Calculated properties

According to r²SCAN, tetragonal Ge1 Sb1 Zr1 (P4/nmm, No. 129) has a formation enthalpy of -0.6 eV atom⁻¹. At the r2SCAN+rVV10 level, a (10-10)-oriented hexagonal Rb1 Te3 Y2 surface (P63/mmc, No. 194) shows an electron work function of 3.1 eV. At the r²SCAN level, a (101)-oriented orthorhombic Hf2 Sn1 surface (Pnma, No. 62) shows an electron work function of 4.2 eV. According to GGA-PBEsol, monoclinic Na1 P6 Pd3 (C2/c, No. 15) has a bulk modulus B of 109 GPa. According to r²SCAN, hexagonal N6 Nb3 Ti2 (P63/mcm, No. 193) has an average volume per atom of 11 Å^3/atom. At the r²SCAN level, a (001)-oriented monoclinic Cs2 Cu2 S4 Th1 surface (C2/m, No. 12) shows a valence band maximum below the vacuum level of 1.5 eV. At the r²SCAN level, a (10-12)-oriented hexagonal Al1 Hf3 N2 surface (P63/mmc, No. 194) shows a surface formation energy of 2.0 J/m². At the r2SCAN+U+rVV10 level, Cu5CdSi8O20(OH)4 (P-1) shows an exfoliation energy normalised by in-plane area of 15.3 meV/Å² and an exfoliation energy without dispersion correction of 2.8 meV/Å². At the r²SCAN level, orthorhombic As3 Lu1 Zr2 (Fmmm, No. 69) shows a mass per unit volume of 7.65 g cm⁻³, an energy relative to competing phases of 46 meV atom⁻¹, an E_coh of 5.46 eV atom⁻¹ and an electronic density of states at the Fermi level N(EF) of 0.40 per eV per atom. According to GGA-PBEsol, monoclinic Ag1 Na2 O4 Sb1 (P2/c, No. 13) has a formation enthalpy of -1.4 eV atom⁻¹. At the HSE06+D3 level, Cs2CdGeSe4 (I-42m) shows a calculated band gap of 2.8 eV. According to r²SCAN, a H interstitial in tetragonal Co1 Fe2 Pd3 (P4/mmm, No. 123) has a binding energy of a single interstitial H atom of 0.14 eV, a V(host + one H atom) − V(host) of 1.6 Å³, a change in total magnetic moment of the cell on adding one H atom of -0.52 μB and a drop in the cell's total magnetization with one H atom added of 0.52 μB.